First-principles data

At the DFT (r2SCAN) level, the (11-20) facet of TlAuP2 (space group #160) (4.0 Å slab) (remark: doubtful: it includes the strain energy of another functional's geometry) shows a surface energy of 0.41 J/m2.

At the DFT-LDA level, the (100) facet of ZrTiSi2 (space group #31) (7.4 Å slab) (remark: doubtful: it includes the strain energy of another functional's geometry) shows a surface energy of 2.20 J/m2.

At the DFT (r2SCAN) level, the (001) surface of MnP-type NiSi (space group Pnma) (14.0 Å film) shows a surface energy of 2.05 J/m2.

According to DFT (PBE), the (001) facet of rock-salt SnAs (space group #225) (14.3 Å slab) (remark: doubtful: it includes the strain energy of another functional's geometry) has a surface energy of 0.35 J/m2.

At the r²SCAN+D3(BJ) level, the (010) facet of Zn2SiO4 (space group #55) (14.0 Å slab) shows a surface energy of 1.43 J/m2.

According to DFT (PBE), the (11-20) facet of TaNbC2 (space group #187) (3.7 Å slab) (remark: doubtful: it includes the strain energy of another functional's geometry) has a surface energy of 2.19 J/m2.

At the DFT (PBE) level, the (0001) surface of Rh2S3 (space group R-3c) (5.3 Å film) shows a surface energy of 0.91 J/m2.

At the DFT (PBE) level, the (100) facet of Ta3B2 (space group #127) (6.2 Å slab) shows a surface energy of 3.31 J/m2.

At the DFT (PBE) level, the (10-10) facet of CoCu3Sn4 (space group #164) (3.5 Å slab) (remark: doubtful: it includes the strain energy of another functional's geometry) shows a surface energy of 0.96 J/m2.

At the DFT (PBE) level, the (11-20) facet of O3-LiMoO2 (6.9 Å slab) (remark: doubtful: it includes the strain energy of another functional's geometry) shows a surface energy of 1.55 J/m2.

According to DFT (PBEsol), the (010) facet of WMo2 (space group #65) (6.7 Å slab) has a surface energy of 3.42 J/m2.

According to PET-OMat-S (machine-learned potential), the (001) facet of NbW2 (space group #139) (14.5 Å slab) has a surface energy of 4.17 J/m2.

At the DFT-LDA level, the (010) facet of Ti2CN (space group #65) (17.0 Å slab) (remark: doubtful: it includes the strain energy of another functional's geometry) shows a surface energy of 1.92 J/m2.

According to DFT (PBE), the (11-20) facet of PtHg2GaPb2 (space group #166) (4.7 Å slab) has a surface energy of 0.33 J/m2.

According to DFT (PBEsol), the (11-20) surface of AlCu (space group P-6m2) (5.5 Å film) (remark: doubtful: the k-mesh, or the interpolation on it, may be too coarse) has a surface energy of 1.33 J/m2.

At the DFT (PBEsol) level, the (11-20) surface of InBP2 (space group P3m1) (3.6 Å film) shows a surface energy of 0.22 J/m2.

According to DFT (PBEsol), the (100) facet of PrCoMnSi2 (space group #119) (4.0 Å slab) has a surface energy of 1.94 J/m2.

At the PET-OMAD-S (machine-learned potential) level, the (0001) facet of hcp Pd (13.7 Å slab) shows a surface energy of 1.46 J/m2. Experimentally, Pd (fcc, Fm-3m) has a mean surface energy of 2.1 J/m².

According to PET-MAD-S 1.6 (machine-learned potential), the (010) facet of Hf2ZrC3 (space group #71) (6.9 Å slab) has a surface energy of 1.85 J/m2.

At the PET-MAD-S 1.6+D3(BJ) (machine-learned potential) level, the (11-20) facet of SrIn2P2 (space group #194) (8.3 Å slab) shows a surface energy of 0.93 J/m2.

At the CHGNet 0.3.0 (machine-learned potential) level, the (10-10) facet of FeSb (space group #194) (3.4 Å slab) shows a surface energy of 0.76 J/m2.

At the DFT (PBE) level, the (100) facet of B11 TiCu (9.4 Å slab) shows a surface energy of 2.02 J/m2.

According to DFT (r2SCAN), the (001) facet of LaYO3 (space group #12) (11.4 Å slab) has a surface energy of 0.84 J/m2.

At the MACE-MPA-0 (machine-learned potential) level, the (010) facet of Ge2Sb2Te5 (space group #8) (12.2 Å slab) shows a surface energy of 0.07 J/m2.

According to PBE+D3(BJ), the (001) facet of rutile-type SiO2 (8.0 Å slab) (remark: doubtful: it includes the strain energy of another functional's geometry) has a surface energy of 3.14 J/m2. Experiment gives SiO2 (phase not stated) a mean surface energy of 0.2577 J/m² (powder, filler surface in air, sum of dispersion and polar components, gravimetric wetting measurement).

At the DFT (PBE) level, the (010) surface of Li2TaNbO6 (space group Amm2) (9.8 Å film) (remark: doubtful: it includes the strain energy of another functional's geometry) shows a surface energy of 0.23 J/m2.

According to DFT (PBE), the (11-20) facet of ScGaN2 (space group #156) (5.0 Å slab) (remark: doubtful: it includes the strain energy of another functional's geometry) has a surface energy of 1.50 J/m2.

According to PET-OMAD-S (machine-learned potential), the (100) facet of TiTaGe2Si2 (space group #5) (8.6 Å slab) has a surface energy of 1.82 J/m2.

At the MACE-MPA-0 (machine-learned potential) level, the (100) facet of ZrSnTe (space group #129) (10.3 Å slab) shows a surface energy of 0.78 J/m2.

According to TPSS, the (100) facet of Ta2Nb3N5 (space group #5) (15.5 Å slab) (remark: doubtful: it includes the strain energy of another functional's geometry) has a surface energy of 3.33 J/m2.

At the DFT (PBEsol) level, the (100) facet of RuPdGe2 (space group #4) (4.9 Å slab) (remark: doubtful: it includes the strain energy of another functional's geometry) shows a surface energy of 1.26 J/m2.

According to Vashishta (force field), the (11-20) facet of wurtzite InP (space group #186) (8.4 Å slab) has a surface energy of 0.52 J/m2. When InP (F-43m) is measured, the surface energy is 0.86 J/m² ((110) face, fracture surface energy).